Calculations on Se substituting for Te (site 1 of 2) in Sn2S3Te (P1) (1 in 4) with r²SCAN+D3(BJ) yield an energy of substitution of -0.6 eV.